Computed values

Compound & Symmetry & Case & Method & Remark & Result \\
\hline
amorphous oxide of In and Zn in the atomic ratio 5:1 & - & O atom (bonded to 3 In; to 4 In without the defect; 3.11 Å from the defect) at interstitial H (charge -1; as a hydroxyl; nearest metals Zn at 2.5 Å, In at 2.7 Å, In at 2.9 Å, In at 2.9 Å and In at 3.1 Å) & LAK on r2SCAN geometries & such values missed their lab check; a learned potential made the glass; it may ionize in a larger cell; metals trap two of the electrons, and in HSE06 such forms are almost never as stable as charge +1; includes a lasting rearrangement of the glass & electric quadrupole coupling constant C_Q of the O-17 nucleus 2.97 MHz \\
a-InGaZnO (In:Ga:Zn = 10:1:1) & - & O atom (bonded to 4 In at 2.09 to 2.28 Å), pristine structure from quench run 7 & DFT-r2SCAN & such values missed their lab check; a learned potential made the glass & electric quadrupole coupling constant C_Q of the O-17 nucleus 2.32 MHz; quadrupolar asymmetry 0.19 \\
Al-substituting Mg at the [001] symmetric tilt Σ5 (310) grain boundary in CsCl-type IrAl & - & solute at the Al site with the most free volume, 1 atom per 0.85 nm² & DFT-r2SCAN & not checked against measurements & solute segregation energy, referenced to a substitutional site in bulk IrAl (negative values favour segregation) 0.04 eV \\
bare HfO2(-111) (monoclinic) & - & reaction AlMe2Cl → AlMeCl* + Me* (dissociative adsorption), 1.31 nm² supercell & transition-state theory on HSE06-D3(BJ)//r2SCAN+rVV10 & r2SCAN+rVV10 missed its lab check on barriers; a higher saddle may lie on the way; other bonds change too & common logarithm of the rate coefficient in s⁻¹ for reaction from the adsorbed state at T = 100 °C 3.0; common logarithm of the rate coefficient in s⁻¹ for reaction from the adsorbed state at T = 200 °C 5.1; common logarithm of the rate coefficient in s⁻¹ for reaction from the adsorbed state at T = 300 °C 6.4; common logarithm of the rate coefficient in s⁻¹ for reaction from the adsorbed state at T = 400 °C 7.4 \\
amorphous oxide of In and Ga in the atomic ratio 2:1 & - & O atom (bonded to 2 In and 1 Ga; to 3 In and 1 Ga without the defect; 2.47 Å from the defect) at interstitial H (charge -1; as a hydroxyl; nearest metals Ga at 2.3 Å, In at 2.4 Å, In at 2.5 Å, In at 2.7 Å and In at 2.8 Å) & LAK on r2SCAN geometries & such values missed their lab check; a learned potential made the glass; it may ionize in a larger cell; metals trap two of the electrons, and in HSE06 such forms are almost never as stable as charge +1 & electric quadrupole coupling constant C_Q of the O-17 nucleus 3.26 MHz \\
a-InGaZnO (In:Ga:Zn = 1:4:1) & - & O atom (of a hydroxyl; neighbours Ga at 1.91 Å (which has 4 O), Ga at 1.93 Å (5 O); H at 0.983 Å; 0.98 Å from the defect) at interstitial H (charge +1; as a hydroxyl; nearest metals Ga at 2.4 Å, Ga at 2.4 Å, Ga at 2.8 Å, Zn at 2.9 Å and Ga at 3.0 Å) & HSE06 ΔSCF on r2SCAN geometries & a learned potential made the glass; without the cell's charged background, about 0.2 eV higher per unit of positive charge & ΔBE(O 1s) relative to the O mean in the defect-free film 1.86 eV \\
Cu2O & Pn-3m & Mg on Cu's site next to Na on Cu's site, charge +1, atom: Cu with 2 O at 1.98 to 1.99 Å, 1 Cu at 2.37 Å and 1 Na at 2.57 Å, 2.6 Å from the defect & HSE06 ΔSCF on r2SCAN geometries & such values missed their lab check, which had only other elements & Cu 2p core-level binding energy shift from the defect-free crystal 0.33 eV \\
AlI3 adsorbed on the mixed aluminum/cobalt-terminated (110) face of CoAl already covered with 6.6 CO species per square nanometer & - & surface cell area 0.91 nm² & rev-vdW-DF2 & this method missed its lab check on clean surfaces; an adsorbate has partly split; it may split as it lands; a ligand has nearly left the adsorbed molecule; it binds differently on the clean surface & ΔE_ads relative to the clean surface (positive = weaker adsorption) 2.13 eV \\
Cu diffusion in Ir (bulk) & - & - & RPBE & the same calculation in r2SCAN missed its lab check & relative energy of substitutional Cu, referenced to the most stable Cu state there 0.00 eV; energy difference between the substitutional Cu–vacancy pair on Ir sites and the most stable state of Cu there 1.57 eV \\
wurtzite AlN & P63mc & Ge on Al's site next to O on N's site, charge +1, spin 1/2, about Cs symmetry, nucleus: N with 1 Ge at 1.90 Å and 3 Al at 1.90 to 1.93 Å, 1.9 Å from the atom with the most spin & DFT-HSE06 & this charge is never the stable one & local p-channel spin population (PAW-sphere projection) 0.067 electrons \\
amorphous In-Ga-Zn oxide (In:Ga:Zn = 1:3:2) & - & O atom (bonded to 2 Ga and 1 Zn; 2.71 Å from the defect) at interstitial H (charge -1; as H on metal; nearest metals Ga at 1.8 Å, In at 1.9 Å, Ga at 3.1 Å, Ga at 3.3 Å and Ga at 3.3 Å) & HSE06 on r2SCAN geometries & such values missed their lab check; a learned potential made the glass; usually not the lowest form at this charge; includes a lasting rearrangement of the glass; the sign means little, as η is near 1 & electric quadrupole coupling constant C_Q of the O-17 nucleus -4.05 MHz \\
H-covered Ge(110) & - & reaction SiH3CH3(g) + H* → SiH2CH3* + H2(g) (exchange with a surface group; the two bonds swap partners) at a surface Ge atom, 1.36 nm² cell & rev-vdW-DF2//r2SCAN+rVV10 & not checked against measurements & adsorption energy of the reactant before it reacts (negative values mean binding) -0.19 eV; overall reaction energy, from separated reactants to separated products -0.31 eV; reaction energy excluding product desorption (separated reactants to adsorbed products) -0.35 eV; desorption energy E_des (gaseous product) 0.04 eV \\
CH2CCH2O* dissociation to CH2CCH2* + O* at the (0001) surface of cobalt & - & - & harmonic transition-state theory on rev-vdW-DF2 & this method missed its lab check on barriers & log₁₀ of the forward rate constant k_f (s⁻¹) at 200 °C 9.1; log₁₀ of the forward rate constant k_f (s⁻¹) at 300 °C 9.8; log₁₀ of the forward rate constant k_f (s⁻¹) at 400 °C 10.3 \\
zincblende GeSi & F-43m & Pd_Ge center & r2SCAN with HSE06 band edges & - & most positive thermodynamically stable charge state 1 e \\
transition state 2 of the aqueous-phase Si(OH)F2-OSiH3 + H3PO4 reaction (Si–O scission, cluster model of SiO2) & - & 2 further explicit waters, etchant at 1 mol/L, associative path; at this point: H transfer & B3LYP-D4/C-PCM & - & d(Si–O) for the bond to the leaving group 1.821 Å; imaginary frequency (absolute value) 570 cm⁻¹ \\
the reaction Si3H8* → SiH3SiH2* + SiH3* on Co/Si-terminated CoSi(100) precovered with 1.9 (Cp) per nm² & - & 1.56 nm² cell & harmonic transition-state theory on RPBE//rev-vdW-DF2 & an adsorbate has partly split; an adsorbed state may be short-lived; it may split as it lands & log₁₀ of the forward rate constant k_f (s⁻¹) at 200 °C 9.7; log₁₀ of the forward rate constant k_f (s⁻¹) at 300 °C 10.3; log₁₀ of the forward rate constant k_f (s⁻¹) at 400 °C 10.7 \\